Computed values

## Mg2Ga2Te2Se3 (space group P-3m1, #164)
rev-vdW-DF2 results
crystal density: 4.77 g cm⁻³
ΔE vs. competing phases: 2 meV/atom

## Ca5Al2Bi6 (space group Pbam, #55)
r2SCAN+rVV10 results
crystal density: 6.32 g cm⁻³
ΔE vs. competing phases: -6 meV/atom
cohesive energy (E_coh): 3.36 eV per atom
DOS at the Fermi level: 0.18 per eV per atom

## HgCd2Se3 (space group Cc, #9)
r2SCAN+rVV10 results
crystal density: 6.41 g cm⁻³
ΔE vs. competing phases: 12 meV/atom
cohesive energy (E_coh): 2.47 eV per atom

## zinc blende beryllium monosulfide (space group F-43m, #216)
r2SCAN+rVV10 results
crystal density: 2.37 g cm⁻³
ΔE vs. competing phases: -1241 meV/atom
cohesive energy (E_coh): 4.71 eV per atom
expt.: density 2.36 g/cm³ (cubic, 298 K), cohesive energy 824 kJ/mol (heats of formation)

## CuZn3InS5 (space group P1)
r2SCAN+rVV10 results
crystal density: 4.45 g cm⁻³
ΔE vs. competing phases: 11 meV/atom
cohesive energy (E_coh): 3.55 eV per atom

## KPd2Se3 (space group R-3m, #166)
DFT (r2SCAN) results
crystal density: 5.31 g cm⁻³
ΔE vs. competing phases: -11 meV/atom
cohesive energy (E_coh): 3.47 eV per atom

## HfTe (space group P-6m2)
DFT (r2SCAN) results
crystal density: 10.84 g cm⁻³
ΔE vs. competing phases: 42 meV/atom
cohesive energy (E_coh): 5.08 eV per atom
DOS at the Fermi level: 0.09 per eV per atom

## SrSn3S4 (space group Pm-3m)
r2SCAN+rVV10 results
crystal density: 4.75 g cm⁻³
cohesive energy (E_coh): 4.03 eV per atom
DOS at the Fermi level: 0.009 per eV per atom

## Heusler Cu2HfAl (space group Fm-3m, #225)
DFT (r2SCAN) results
crystal density: 9.45 g cm⁻³
ΔE vs. competing phases: 14 meV/atom
cohesive energy (E_coh): 4.79 eV per atom
DOS at the Fermi level: 0.28 per eV per atom

## K2CdGeTe4 (space group I-42m)
r2SCAN+rVV10 results
crystal density: 4.91 g cm⁻³
ΔE vs. competing phases: -29 meV/atom
cohesive energy (E_coh): 2.88 eV per atom

## CsPrTa2O7 (space group P4/mmm, #123)
DFT (r2SCAN) results
crystal density: 7.21 g cm⁻³
ΔE vs. competing phases: 18 meV/atom

## Hf6Fe16Si7 (space group Fm-3m, #225)
DFT (r2SCAN) results
crystal density: 9.34 g cm⁻³
ΔE vs. competing phases: 61 meV/atom
cohesive energy (E_coh): 5.44 eV per atom
DOS at the Fermi level: 0.69 per eV per atom

## Ti3GeO8 (space group C222, #21)
DFT (r2SCAN) results
crystal density: 4.25 g cm⁻³
ΔE vs. competing phases: 29 meV/atom
cohesive energy (E_coh): 6.29 eV per atom

## AlTi2O5 (space group Cmcm, #63)
DFT (r2SCAN) results
crystal density: 3.88 g cm⁻³
ΔE vs. competing phases: 28 meV/atom
cohesive energy (E_coh): 6.65 eV per atom
DOS at the Fermi level: 0.26 per eV per atom

## PbSn3O8 (space group Immm, #71)
DFT (r2SCAN) results
crystal density: 7.62 g cm⁻³
ΔE vs. competing phases: 12 meV/atom
cohesive energy (E_coh): 4.57 eV per atom

## Nd3MgO (space group Pm-3m, #221)
r2SCAN+rVV10 results
crystal density: 6.29 g cm⁻³
ΔE vs. competing phases: -51 meV/atom
DOS at the Fermi level: 0.60 per eV per atom